Task: estimate the r2SCAN-D4//ωB97X-D3(BJ) result for Ir(C2H4)(acac) + CH4 → IrH(C2H4)(acac)(CH3) (gas phase, oxidative addition) (acac: acetylacetonate) (remark: the same calculation in ωB97M-V missed its lab check on activation energies).
Answer: enthalpy change at 298 K from the separated reactants to the singlet activated complex of step 2 of 2 -85.6 kJ mol⁻¹

Task: estimate the PW6B95-D3(BJ)//ωB97X-D3(BJ) result for the gas-phase reaction RuCp2 + Si(OH)(OSiH3)3 → RuCp(OH) + Si(OSiH3)3(cyclo[CHCHCHCHCH]) (second reactant: a molecular model of a lone silanol; surface modeled: silica) (remark: not checked against measurements; another of the model's groups binds in the highest saddle, which may lie too low).
Answer: enthalpy change at 298 K from the separated reactants to the singlet activated complex of step 2 of 2 268.9 kJ mol⁻¹

Q: What does r2SCAN-D4//ωB97X-D3(BJ) give for the gas-phase reaction Ru(cyclo[CHCHCHCHN])(EtCp) + SiH(OSiH3)3 → RuH(cyclo[CHCHCHCHN]) + Si(OSiH3)3(cyclo[C(CH2CH3)CHCHCHCH]) (second reactant: a molecular model of a hydride; surface modeled: silica) (remark: not checked against measurements)?
A: The enthalpy change at 298 K from the separated reactants to the singlet activated complex of step 1 of 2 is 77.1 kJ mol⁻¹.

Task: estimate the PBE0-D3(BJ)//ωB97X-D3(BJ) result for the gas-phase ligand exchange PtH(CH3)2Cp + AlH3 → PtH2(CH3)Cp + AlH2(CH3) (remark: not checked against measurements).
Answer: enthalpy change at 298 K from the separated reactants to the singlet activated complex of step 2 of 2 -29.7 kJ mol⁻¹

Task: estimate the CCSD(T)//ωB97X-D3(BJ) result for the vapor-phase conversion of SnCl2 and SiF4 into SnClF and SiClF3 by exchange of ligands (remark: not checked against measurements; its basis overbinds saddles with such heavy atoms, so the barrier is probably too low).
Answer: enthalpy change at 298 K from the separated reactants to the singlet activated complex of step 1 of 2 63.1 kJ mol⁻¹

Q: What does PW6B95-D3(BJ)//ωB97X-D3(BJ) give for the gas-phase ligand exchange Ni(Me-amd)2 + BH3 → NiH(Me-amd) + BH2N(C(CH3)(NCH3))(CH3) (Me-amd: N,N'-dimethylacetamidinate) (remark: not checked against measurements; spin-contaminated)?
A: The enthalpy change at 298 K from the separated reactants to the singlet activated complex of step 2 of 2 is -91.4 kJ mol⁻¹.

Task: estimate the r2SCAN-D4//ωB97X-D3(BJ) result for the gas-phase reaction Ru(EtCp)(dmpd) + SiH(NH2)3 → RuH(EtCp) + Si(NH2)3(CH(C(CH2)(CH3))2) (second reactant: a molecular model of a hydride on nitride; surface modeled: silicon nitride; dmpd: 2,4-dimethylpentadienyl) (remark: not checked against measurements; DFT didn't confirm the whole path; the saddle lies below the separated products; part of the path wasn't followed, so the barrier may be higher).
Answer: ΔH‡(298 K) from separated reactants on the singlet surface 117.8 kJ mol⁻¹

Q: What does ωB97M-V//ωB97X-D3(BJ) give for the gas-phase ligand exchange Sc(Me-amd)Cp2 + SiH3N(CH3)2 → Sc(N(CH3)2)Cp2 + SiH3N(C(CH3)(NCH3))(CH3) (Me-amd: N,N'-dimethylacetamidinate) (remark: not checked against measurements)?
A: The enthalpy change at 298 K from the separated reactants to the singlet activated complex of step 1 of 2 is 30.6 kJ mol⁻¹.

Q: What does r2SCAN-D4//ωB97X-D3(BJ) give for the gas-phase oxidative addition Mo(C6H6)(CO)2 + HCl → MoH(C6H6)Cl(CO)2 (remark: the same calculation in ωB97M-V missed its lab check on activation energies; part of the path wasn't followed, so the barrier may be higher)?
A: The ΔH‡(298 K) from separated reactants on the singlet surface is -74.6 kJ mol⁻¹.

Task: estimate the r2SCAN-D4//ωB97X-D3(BJ) result for the gas-phase oxidative-addition pathway from Mo(CH2CHCHCH2)2 + SiH2Cl2 to Mo(CH2CHCHCH2)2(SiH2Cl)Cl (remark: the same calculation in ωB97M-V missed its lab check on activation energies).
Answer: enthalpy change at 298 K from the separated reactants to the singlet activated complex of step 2 of 2 -109.9 kJ mol⁻¹

Q: What does ωB97M-V//ωB97X-D3(BJ) give for the gas-phase silylation Cu(dmap)2 + SiH2Cl2 → Cu(SiHCl2)(dmap) + Hdmap (Hdmap: 1-dimethylamino-2-propanol, dmap: 1-dimethylamino-2-propoxide) (remark: not checked against measurements)?
A: The transition-state enthalpy at 298 K relative to the separated reactants, doublet path, step 2 of 2 is 47.4 kJ mol⁻¹.

Q: What does ωB97M-V//ωB97X-D3(BJ) give for the gas-phase ligand exchange MoCp2Cl2 + SiH3N(CH3)2 → Mo(N(CH3)2)Cp2Cl + SiH3Cl (remark: not checked against measurements; part of the path wasn't followed, so the barrier may be higher)?
A: The enthalpy change at 298 K from the separated reactants to the singlet activated complex of step 2 of 2 is 97.1 kJ mol⁻¹.

Task: estimate the r2SCAN-D4//ωB97X-D3(BJ) result for the vapor-phase conversion of TiBr4 and Ga(CH3)3 into Ti(CH3)Br3 and Ga(CH3)2Br by exchange of ligands (remark: not checked against measurements).
Answer: enthalpy change at 298 K from the separated reactants to the singlet activated complex of step 2 of 2 18.5 kJ mol⁻¹

Q: What does r2SCAN-D4//ωB97X-D3(BJ) give for the gas-phase metathesis reaction Ti(N(CH3)2)4 + SiH2Cl2 ⟶ TiH(N(CH3)2)3 + SiHCl2N(CH3)2 (remark: not checked against measurements)?
A: The enthalpy change at 298 K from the separated reactants to the singlet activated complex of step 2 of 2 is 31.4 kJ mol⁻¹.

Task: estimate the r2SCAN-D4//ωB97X-D3(BJ) result for the gas-phase oxidative addition RhH(PF3)3 + SiH4 → RhH2(SiH3)(PF3)3 (remark: the same calculation in ωB97M-V missed its lab check on activation energies; a far lower saddle may exist).
Answer: enthalpy change at 298 K from the separated reactants to the singlet activated complex of step 2 of 2 -51.0 kJ mol⁻¹

Q: What does PBE0-D3(BJ)//ωB97X-D3(BJ) give for the gas-phase protolysis MoCp2Cl2 + N2H4 → Mo(NH2NH)CpCl2 + CpH (remark: the same calculation in ωB97M-V missed its lab check on activation energies; a far lower saddle may exist)?
A: The enthalpy of the transition state at 298 K relative to the separated reactants for step 2 of 2 on the triplet pathway is 54.3 kJ mol⁻¹.